a Ge vacancy near the interface of GeO2 on Ge(001), 0.1 Å into the amorphous GeO2 from interface 2, at a site bonded to 1 Ge + 3 O / HISS (remark: one site in one model; shallow levels aren't counted; includes a wider rearrangement of the stack) / q for all E_F within the Ge band gap 0.00 e